Q: What does r²SCAN give for amorphous In-Zn-Ge-O (cation ratio In:Zn:Ge = 36:36:28) (remark: a learned potential made the glass)?
A: The DC dielectric constant is 13.0.

Task: estimate the HSE06 result for melt-quenched amorphous tantalum silicon yttrium oxynitride (Si/(Ta+Si+Y) = 0.37, Y/(Ta+Si+Y) = 0.25, N/(N+O) = 0.4) (remark: a learned potential made the glass).
Answer: theoretical electronic band gap taking tail states into account 3.63 eV

Task: estimate the r²SCAN result for a-Fe0.62B0.18Co0.15Si0.05 (remark: a learned potential made the glass).
Answer: volumetric mass density 7.349 g/cm³, average number of nearest neighbors per atom 12.1, bond length averaged over all bonds 2.461 Å and energy of formation from the elements -0.0108 eV/atom

Q: What does r²SCAN+rVV10 give for melt-quenched amorphous Nb0.81La0.19O2.31 (remark: a learned potential made the glass)?
A: The average cation CN is 5.94, the bond length averaged over all bonds is 2.094 Å and the energy of formation from the elements is -3.04 eV/atom.

Q: What does r²SCAN give for melt-quenched amorphous silicon boron aluminum oxynitride (B/(Si+B+Al) = 0.31, Al/(Si+B+Al) = 0.12, N/(N+O) = 0.15) (remark: a learned potential made the glass)?
A: The DC dielectric constant is 4.61.

Q: What does r²SCAN+rVV10 give for amorphous C79H21 at 2.623 g/cm³ (remark: a learned potential made the glass)?
A: The elastic modulus is 451 GPa, the average number of nearest neighbors per atom is 3.54, the bond length averaged over all bonds is 1.499 Å, the energy of formation from the elements is 0.393 eV/atom and the calculated pressure is 13 GPa.

Q: What does r²SCAN give for melt-quenched amorphous hafnium silicon aluminum oxynitride (Si/(Hf+Si+Al) = 0.16, Al/(Hf+Si+Al) = 0.09, N/(N+O) = 0.5) (remark: a learned potential made the glass)?
A: The DC dielectric constant is 19.7.

Task: estimate the r²SCAN with HSE06's shift result for melt-quenched amorphous silicon calcium oxynitride (Ca/(Si+Ca) = 0.31, N/(N+O) = 0.45) (remark: a learned potential made the glass).
Answer: theoretical optical band gap Eg from the Tauc plot 5.14 eV and refractive index at 633 nm 1.812

Q: What does r²SCAN+rVV10 give for melt-quenched amorphous Zn0.69W0.2In0.11O1.46 (remark: a learned potential made the glass)?
A: The volumetric mass density is 6.082 g/cm³, the elastic modulus is 70.0 GPa, the average cation CN is 4.55, the bond length averaged over all bonds is 1.978 Å and the energy of formation from the elements is -1.80 eV/atom.

Q: What does r²SCAN give for melt-quenched amorphous Ge0.5Te0.36In0.14 (remark: a learned potential made the glass)?
A: The DC dielectric constant is 27.5.

Q: What does r²SCAN with HSE06's shift give for melt-quenched amorphous Ta0.58Bi0.27Zr0.15O2.16 (remark: a learned potential made the glass)?
A: The theoretical optical band gap Eg from the Tauc plot is 4.34 eV and the refractive index at 633 nm is 2.135.

Task: estimate the r²SCAN with HSE06's shift result for melt-quenched amorphous Ge0.5S0.31Sb0.13Ga0.06 (remark: a learned potential made the glass).
Answer: refractive index at 1550 nm 4.082